Simulation summary

[r²SCAN-D4/SMD//B3LYP-D4] OH⁻-induced splitting of Si(NH2)3-NHBH2 (SiBN model cluster) at its Si–N bond under aqueous conditions, 1 M etchant, 3 more waters treated explicitly, associative channel (remark: this method missed its lab check; ωB97M-V's Si-N barriers are far below those from measured etch rates): maximum Gibbs energy rise from the reactants or any minimum to a later transition state at 25 °C = 63.2 kJ mol⁻¹, log10(k_Eyring/s⁻¹) per bond at 25 °C with 1 mol/L etchant = 1.7
[r²SCAN-D4/SMD//B3LYP-D4] reaction in which HO2⁻ in water oxidizes the silicon–silicon bond of the Si model cluster Si(OH)3-SiH2OH, 3 additional explicit water molecules, 1 M etchant, stepwise oxidation, alternative to the lowest pathway found (remark: this method missed its lab check): maximum Gibbs energy rise from the reactants or any minimum to a later transition state at 25 °C = 30.9 kJ mol⁻¹
[ωB97M-V/C-PCM//B3LYP-D4] aqueous cleavage of the Si-Si bond of SiH2(OH)-SiH2CH3 (a cluster model of carbon-doped silicon) by HF2⁻, 1 M etchant, 3 more waters treated explicitly, associative channel (remark: this method missed its lab check): maximum Gibbs energy rise from the reactants or any minimum to a later transition state at 25 °C = 89.1 kJ mol⁻¹, log10(k_Eyring/s⁻¹) per bond at 25 °C with 1 mol/L etchant = -2.8
[LC-ωPBE-D3(BJ)/SMD//B3LYP-D4] aqueous HF + H3O⁺ etch step on SiN_x (cage cluster Si4(NH)6, Si-N bond broken at corner SiF-NH, other corners H-passivated), explicit solvation by 3 extra waters, 1 molar etchant in preassociated form, associative channel (remark: this method missed its lab check; ωB97M-V's Si-N barriers are far below those from measured etch rates): maximum Gibbs energy rise from the reactants or any minimum to a later transition state at 25 °C = 12.9 kJ mol⁻¹, log10 of the Eyring rate constant per bond (s⁻¹) at 25 °C and 1 M preassociated etchant = 10.5